Simulation summary

Q: What does transition-state theory with Eckart tunneling on CCSD(T)//ωB97X-D3(BJ) give for the reaction of Zr(NH2)Cl3 with NH3 to form Zr(NH2)2Cl2 and HCl in the gas phase (remark: the same calculation in ωB97M-V missed its lab check on rates; a lower saddle may exist; its basis overbinds saddles with such heavy atoms, so the barrier is probably too low)?
A: The decadic logarithm of the reaction rate constant in cm³ per molecule per second at 100 °C in the high-pressure limit is -25.3, the decadic logarithm of the reaction rate constant in cm³ per molecule per second at 200 °C in the high-pressure limit is -22.8, the decadic logarithm of the reaction rate constant in cm³ per molecule per second at 300 °C in the high-pressure limit is -21.2 and the decadic logarithm of the reaction rate constant in cm³ per molecule per second at 400 °C in the high-pressure limit is -20.0.

Task: estimate the DD-r²SCAN result for molybdenum at the aluminum position in corundum (Al2O3) (net spin 1 μB at charge +2 and 2 μB at charge +1) (remark: such barriers missed their lab check, and real ones can be far lower).
Answer: Marcus activation energy for hole capture by the defect in charge state +1 0.57 eV

Task: estimate the HISS result for H_i close to the Ge(001)–HfO2 boundary (0.2 Å into the amorphous HfO2 from interface 1, the upper (001) face of Ge against HfO2, bonded to 1 O at charge +1, bonded to 1 O at charge -1) (remark: one site in one model; a metastable level in HSE06; includes a wider rearrangement of the stack; the H stays a proton, with its electrons on the stack's own atoms; the same calculation in HSE06 missed its lab check).
Answer: energy of the 0/-1 charge transition level above the valence-band maximum of germanium 0.61 eV

Task: estimate the r2SCAN meta-GGA result for hydrogen interstitial near the heterointerface of an amorphous La2O3 film on amorphous SiO2 (1.6 Å into the amorphous La2O3 from interface 2, bonded to 1 La + 1 O at charge +1, bonded to 3 La at charge -1, Fermi level at the VBM of amorphous La2O3, against H2 molecules) (remark: one site in one model; not checked against measurements).
Answer: formation energy for a defect charge of +1 -2.60 eV and formation energy for a defect charge of -1 2.32 eV

Q: What does PW6B95-D3(BJ)//ωB97X-D3(BJ) give for the product complex of the gas-phase ligand exchange Cu(acac)2 + Al(CH3)3 → Cu(acac)(CH3) + Al(acac)(CH3)2 (doublet; acac: acetylacetonate) (remark: not checked against measurements)?
A: The enthalpy change from the free reactants at 298 K is -146.0 kJ/mol.

Task: estimate the rev-vdW-DF2 result for the band of the rock of CH3 bonded to Si (mixed with the antisymmetric Si-C stretch of CH3 bonded to Si; the 2nd highest in wavenumber of 3 such; 2 modes per cell) at the reacting site after the step SiHMe3 → SiMe3* + H* on pristine Ir(111) (1.0 nm² cell) (remark: not checked against measurements; the product may have lower forms).
Answer: IR intensity per cell with the field normal to the surface 0.0 km/mol

Q: What does rev-vdW-DF2 give for the band of the O-H stretch of hydrogen-bonded OH bonded to two Hf (one mode per cell) at the reacting site after the step O-H* + SiH3(NSi2H6) → O-SiH3* + disilazane on hydroxylated m-HfO2(-111) with 2.3 terminal and 2.3 bridging OH groups per nm² (1.3 nm² cell) (remark: such values missed their lab check in r2SCAN+rVV10; the product may have lower forms)?
A: The band position (harmonic approximation) is 3054 cm^-1.

Q: What does optB88-vdW//rev-vdW-DF2 give for H adatom on Si-terminated TaSi2(10-12) at an Si precoverage of 5.9 nm⁻² (1.53 nm² cell) (remark: the same calculation in rev-vdW-DF2 missed its lab check on clean surfaces; the search may have missed a lower arrangement of the layer)?
A: The ΔE_form, H2(g) reference is -0.31 eV and the weakening of adsorption relative to the clean surface (positive if weaker) is 0.02 eV.